Computed values

Compound; Space group; System; Functional; Remark; Result
rhodium aluminide; Pm-3m; random distribution of Rh on the Al sublattice, 11.8 per 100 lattice sites, or 24% of the Al sites; DFT-PBEsol; a cell changed shape, which a film might not allow; "shortest distance from Al to the nearest Al 2.74 Å; shortest distance from Al to the nearest Rh 2.37 Å; shortest distance from Rh to the nearest Rh 2.50 Å"
titanium aluminide; P4/mmm; Al lattice sites left vacant at random, 5.9 per 100 lattice sites, or 12% of the Al sites; DFT-PBEsol; -; "shortest distance from Al to the nearest Al 2.69 Å; shortest distance from Al to the nearest Ti 2.69 Å; shortest distance from Ti to the nearest Ti 2.72 Å"